[ωB97M-V/SMD//B3LYP-D4 with 12 explicit outer waters] aqueous species Al(C3H2O4)(H2O)4⁺, octahedral, singlet, ligand bound by 2 carboxyl O; ligand, in any protonation state: malonate: total intrinsic atomic orbital charge on the outer waters = 0.55 e
[ωB97M-V/SMD//B3LYP-D4 with 12 explicit outer waters] aqueous [Au(CH3N5)(OH)(H2O)2]²⁺ ion, square planar, singlet, ligand bound by 1 ring N, protonated at ring N; ligand, in any protonation state: 5-aminotetrazolate: total intrinsic atomic orbital charge on the outer waters = 0.63 e
[ωB97M-V/SMD//B3LYP-D4 with 12 explicit outer waters] aqueous [Co(NH3)5(OH)]²⁺, octahedral, singlet: total intrinsic atomic orbital charge on the outer waters = 0.09 e
[ωB97M-V/SMD//B3LYP-D4 with 12 explicit outer waters] [PdCl4]²⁻ in aqueous solution, square planar, singlet: total intrinsic atomic orbital charge on the outer waters = -0.30 e
[ωB97M-V/SMD//B3LYP-D4 with 12 explicit outer waters] [PdCl3(OH)]²⁻ in aqueous solution, square planar, singlet: total intrinsic atomic orbital charge on the outer waters = -0.45 e
[ωB97M-V/SMD//B3LYP-D4 with 12 explicit outer waters] [WOF4(H2O)] species in an aqueous medium, octahedral, singlet: total intrinsic atomic orbital charge on the outer waters = 0.17 e
[ωB97M-V/SMD//B3LYP-D4 with 12 explicit outer waters] aqueous species Au(C3H4N2)(H2O)⁺, linear, singlet, ligand bound by 1 ring N, protonated at ring N; ligand, in any protonation state: imidazole: total intrinsic atomic orbital charge on the outer waters = 0.25 e
[ωB97M-V/SMD//B3LYP-D4 with 12 explicit outer waters] aqueous species Co(C2H2N3)(H2O)5⁺, octahedral, quartet, ligand bound by 1 ring N; ligand, in any protonation state: 1,2,3-triazole: total intrinsic atomic orbital charge on the outer waters = 0.25 e